First-principles data

Task: estimate the rev-vdW-DF2//r2SCAN+rVV10 result for the reaction MoF6 → MoF5* + F* on hydroxyl-covered (-111) face of monoclinic-phase HfO2 with 2.3 singly coordinated and 2.3 bridging OH species per nm² (surface cell area 1.31 nm²) (remark: r2SCAN+rVV10 missed its lab check on barriers; a higher saddle may lie on the way; an unconfirmed saddle; other bonds change too).
Answer: transition-state energy relative to the separated reactants -1.25 eV

Q: What does r2SCAN+rVV10 give for (1,3-cyclohexadiene)(p-cymene)ruthenium adsorbed on pristine TiN(100) (surface cell area 1.16 nm²) (remark: not checked against measurements; crowded by its periodic images; the adsorbed molecule has a nearly broken bond)?
A: The E_ads of the molecule (negative = bound) is -1.50 eV.